formula; symmetry; method; remark; net magnetization [μB per atom]
Rb3MgH5; #123; r²SCAN; -; 0.00
strontium dioxide; #139; r²SCAN+rVV10; -; 0.00
LiTi2Os3Si3; Amm2; PBEsol; -; 0.00
CeNi4In; #216; r²SCAN; -; 0.06
perovskite KMgF3; Pm-3m; r²SCAN; -; 0.00
HgCd2Br4Cl2; #166; r²SCAN+rVV10; -; 0.00
D023-ZrGa3; I4/mmm; r²SCAN; -; 0.00
Pd2Pb2Ge; #36; r²SCAN; -; 0.00
HoNiCuSi2; #129; r²SCAN; 4f moments left out; 0.00
aluminum rubidium sulfate; #164; r²SCAN; -; 0.00
K3IrCl6; #163; r²SCAN; -; 0.00
DyThAsS2; #62; r²SCAN; 4f moments left out; 0.00
TbNiHg; Cmcm; PBEsol; 4f moments left out; 0.00
CeTaC2; #62; PBEsol; -; 0.00
B2 ScPt; #221; r²SCAN+rVV10; -; 0.00
Sr2Au3TaO6; P6322; r²SCAN; -; 0.00